Computed values

Compound  Functional  Remark  Bond strength (BDE, 0 K) [eV]
ZrF₃ + Cl channel of gas-phase ZrF₃Cl dissociation  ωB97M-V//ωB97X-D3(BJ)  not checked against measurements  5.09